At the SevenNet-l3i5 (machine-learned potential) level, Y$_4$AuAsSe$_2$ in P2/m, monoclinic (remark: without LO-TO splitting) shows a highest Γ-point phonon frequency of 179 cm^-1.
According to r2SCAN+D3(BJ), SnF4 in C2/c (at 3 GPa) (remark: doubtful) has a harmonic mean of the directional hole effective masses of 2.580 mₑ.